compound, space group, theory, lowest optical phonon frequency at Γ (imaginary shown as negative) [cm^-1]
Pb4SnS4Se, R-3m, GAM, -75.92